FeP2(101) on a BaSnO3(100) substrate; r2SCAN+rVV10; work of separation per unit area 2.24 J/m²; shortest distance across the interface 1.64 angstrom; potential step due to the interface dipole 0.540 eV
InNbO4(110) on a ZnTe(110) substrate; r2SCAN+rVV10; work of separation per unit area 0.478 J/m²; shortest distance across the interface 1.94 angstrom; potential step due to the interface dipole -0.00587 eV
Bi2Te3(0001) on a TlSe(110) substrate; r2SCAN+rVV10; work of separation per unit area 0.222 J/m²; shortest distance across the interface 3.50 angstrom
hexagonal C(0001) on an Ag3PS4(010) substrate; r2SCAN+rVV10 (remark: this method failed a lab check: work of separation); work of separation per unit area 0.279 J/m²
Ba2ZrO4(001) on a SnTe(100) substrate; r2SCAN+rVV10; work of separation per unit area 0.664 J/m²; shortest distance across the interface 2.03 angstrom; potential step due to the interface dipole -2.09 eV
CuSe2(010) on a RbIO3(11-20) substrate; r2SCAN+rVV10 (remark: this method failed a lab check: work of separation); work of separation per unit area 0.315 J/m²
Cu2GeS3(010) on a Cu3VS4(110) substrate; r2SCAN+rVV10; work of separation per unit area 0.782 J/m²; shortest distance across the interface 2.16 angstrom; potential step due to the interface dipole 0.414 eV
CdTe(110) on a LuNbO4(110) substrate; r2SCAN+rVV10; work of separation per unit area 0.429 J/m²; shortest distance across the interface 2.32 angstrom; potential step due to the interface dipole 0.886 eV
Nb3Pt(110) on a NiSi(111) substrate, fit 2; r2SCAN+rVV10; work of separation per unit area 4.71 J/m²; shortest distance across the interface 2.49 angstrom; work function of Nb3Pt minus that of NiSi -0.397 eV
I41/amd Sn(101) on P63/mmc Ti2AlN(10-10); r2SCAN+rVV10; work of separation per unit area 1.65 J/m²; shortest distance across the interface 2.72 angstrom; work function of Sn minus that of Ti2AlN 0.0455 eV
Ti3AlN(100) on a Ti3InN(100) substrate; r2SCAN+rVV10; work of separation per unit area 4.65 J/m²; shortest distance across the interface 2.03 angstrom; work function of Ti3AlN minus that of Ti3InN 0.174 eV
Cd(0001) on a TiN(100) substrate; r2SCAN+rVV10; work of separation per unit area 0.905 J/m²; shortest distance across the interface 2.69 angstrom; work function of Cd minus that of TiN 1.05 eV